## diamond cubic Si (Fd-3m), Pt on Si's site next to interstitial C, charge -1, spin 1/2, about Cs symmetry, nucleus: Pt with 5 Si at 2.35 to 2.51 Å, part of the defect, 3.47 Å from the atom with the most spin
PBEsol on HSE06 geometries results
remark: another electronic state than HSE06's
atomic spin population (Voronoi partitioning): 0.091 electrons